{"compound": "AuPd2RhSc4", "space_group": "R-3m, #166", "system": "neutral Rh monovacancy (V_{Rh}), 32-atom cell, from the pure elements", "method": "SevenNet-0 (machine-learned potential)", "E_form [eV]": 1.99}
{"compound": "(110)-oriented NH4At surface", "space_group": "P-43m, #215", "system": "6.2 Å film", "method": "HSE06 hybrid DFT", "EA [eV]": 2.21}
{"compound": "Ti3Ru4Zn", "space_group": "R-3m", "system": "(11-20) surface, 4.3 Å film", "method": "DFT (PBEsol)", "DOS within ~0.2 eV of E_F [states/eV per atom]": 1.143}
{"compound": "hexagonal tricobalt nitride", "system": "Zn atom occupying a Co lattice site (Zn_{Co}), 1 in 18", "method": "PBEsol+DMFT", "long-time d-shell moment in the paramagnet (maximum over sites) [Bohr magnetons]": 0.553, "largest instantaneous d-shell magnetic moment [Bohr magnetons]": 1.557}
{"compound": "Ag2MgBa2", "space_group": "P4/mbm, #127", "system": "Ca atom occupying a Mg lattice site (Ca_{Mg}), 1 in 6", "method": "mBEEF", "DOS within ~0.4 eV of E_F [states/eV per atom]": 0.702}
{"compound": "(110)-oriented half-Heusler CuMgSb surface", "space_group": "F-43m, #216", "system": "8.7 Å film", "method": "PET-OMat-S (machine-learned potential)", "specific surface energy [J/m^2]": 0.73}
{"compound": "ordered YAs0.2Sb0.8", "space_group": "I4/mmm, #139", "method": "r²SCAN+SOC", "DOS within ~0.2 eV of E_F [states/eV per atom]": 0.103}
{"compound": "(11-20)-oriented InSc2S surface", "space_group": "R-3m, #166", "system": "5.3 Å film", "method": "HISS", "remark": "doubtful: it includes the strain energy of another functional's geometry", "specific surface energy [J/m^2]": 1.22}
{"compound": "Hf2V3Pt", "space_group": "R-3m", "method": "HSE06 hybrid DFT", "DOS within ~0.4 eV of E_F [states/eV per atom]": 0.576}
{"compound": "ZnCs3H5", "space_group": "I4/mcm, #140", "system": "Hg atom occupying a Zn lattice site (Hg_{Zn}), 1 in 4", "method": "r²SCAN+D3(BJ)", "substitution energy E_sub [eV]": 0.88}
{"compound": "TiTa5C5Si", "space_group": "Cm, #8", "system": "neutral interstitial H (H_{i}), 36-atom cell, from the pure elements", "method": "PET-MAD-S 1.6 (machine-learned potential)", "E_form [eV]": 0.39}
{"compound": "CsVCl6", "space_group": "F-43m", "system": "(110) surface, 7.1 Å film", "method": "DFT (PBEsol)", "EA [eV]": 6.07}
{"compound": "TiNi2CuAl2", "space_group": "Amm2", "system": "(010) surface, 4.2 Å film", "method": "DFT (PBEsol)", "DOS within ~0.2 eV of E_F [states/eV per atom]": 0.923}
{"compound": "LiIrBi2O6", "space_group": "R3", "method": "HSE06 hybrid DFT", "DOS within ~0.4 eV of E_F [states/eV per atom]": 0.300}
{"compound": "(110)-oriented HgSb2 surface", "space_group": "I4_1/amd, #141", "system": "8.2 Å film", "method": "DFT-LDA", "EA [eV]": 4.10}
{"compound": "La2ScRh4Si3", "space_group": "C222", "system": "Ag substituting for Rh (site 2 of 3), 1 in 12", "method": "HSE03", "DOS within ~0.4 eV of E_F [states/eV per atom]": 0.487}
{"compound": "Ti6ZrSi4", "space_group": "R-3m, #166", "method": "DFT (PBEsol)", "DOS within ~0.4 eV of E_F [states/eV per atom]": 0.969}
{"compound": "Cd4Pt2Ba", "space_group": "P4_2/mnm, #136", "system": "Zn atom occupying a Cd lattice site (Zn_{Cd}), 1 in 16", "method": "r2SCAN meta-GGA", "lattice parameter a [Å]": 8.417, "c-axis length [Å]": 4.438, "average distance from the dopant site to its 9 nearest neighbors [Å]": 2.942, "per-atom volume change ΔV/V_0 [%]": -1.086}
{"compound": "ScTiCo4Ga6", "space_group": "Amm2", "method": "HSE06 hybrid DFT", "formation energy referenced to the Cmcm phases of ScCo2Ga3 and TiCo2Ga3 [meV/atom]": 9.384}
{"compound": "YRe4Si2", "space_group": "P42/mnm", "system": "(001) surface, 6.2 Å film", "method": "HSE06 hybrid DFT", "DOS within ~0.2 eV of E_F [states/eV per atom]": 0.546}
{"compound": "(110)-oriented AlCoTaLi surface", "space_group": "F-43m, #216", "system": "12.5 Å film", "method": "DFT-LDA", "work function [eV]": 3.63}
{"compound": "1T-zirconium ditelluride", "space_group": "P-3m1, #164", "system": "Hf atom occupying a Zr lattice site (Hf_{Zr}), 1 in 9", "method": "r²SCAN+D3(BJ)", "substitution energy E_sub [eV]": 0.23}
{"compound": "(001)-oriented Al6Ag surface", "space_group": "I4/mmm, #139", "system": "13.7 Å film", "method": "r2SCAN meta-GGA", "work function [eV]": 4.43}
{"compound": "Ni6Fe5Ge", "system": "film, in (001) orientation,, about 10 Å thick (on the ordered crystal's own axes), with Co for the outermost Fe", "method": "DFT (PBEsol)", "work function [eV]": 4.75}